DFT results

## wurtzite GaN (P63mc), B on Ga's site next to Cd on Ga's site, charge 0, spin 1/2, about C1 symmetry, nucleus: Ga with 4 N at 1.93 to 2.03 Å, 2.03 Å from the atom with the most spin
PBEsol on HSE06 geometries results
⁶⁹Ga quadrupole coupling constant: 16.7 MHz
net spin within the atom's Voronoi cell: -0.001 electrons